Simulation summary

Formula; Symmetry; Case; experimental value; Functional; Result
cubic calcium difluoride; -; (111) biaxial strain, ε = -0.5%; unstrained CaF2 (Fm-3m): band gap 11.8 eV (indirect); GW (G0W0 from PBE); theoretical band-gap energy 10.96 eV
ordered Sn0.5Ge0.1Si0.4; R3m; (11-20) biaxial strain, ε = -1%; -; PBE; mean density of states in a window of roughly ±0.2 eV centred on E_F 0.164 states/eV per atom
SnPbSi2O8; Pm; on the lattice of SnGeSi2O8; -; PBEsol; "mean nearest-neighbour distance 1.824 Å; mean distance between the lead site and the 6 closest atoms 2.065 Å"
ordered MgS0.25Se0.25Te0.5; P-42m; (001) biaxial strain, ε = -0.5%; -; PBEsol; "unit cell dimension a 6.099 Å; unit-cell edge length c 6.116 Å; mass per unit volume 3.383 g/cc; mean nearest-neighbour distance 2.571 Å; shortest Mg–neighbor distance in the first coordination shell 2.494 Å; first-shell Mg bond distance (max.) 2.750 Å"